* Mn11Mo2Ti6 in No. 187: r2SCAN bulk modulus 99 GPa
* ruthenium trioxide in No. 2: r2SCAN+rVV10 theoretical band gap 0.18 eV